PBEsol run on FeSbSe (space group P21/c), +2.4% biaxial strain in the (001) plane finished: volume per atom = 18.1 A^3/atom
PBEsol run on TaNb₂VO₁₀ (space group Cm), at 8 gigapascals finished: volume per atom = 11.7 A^3/atom
SevenNet-l3i5 (machine-learned potential) run on VPdAu₆ (space group C2/m) finished: volume per atom = 17.3 A^3/atom
PBEsol run on BaScAgSe3 (space group P21/m) finished: volume per atom = 24.9 A^3/atom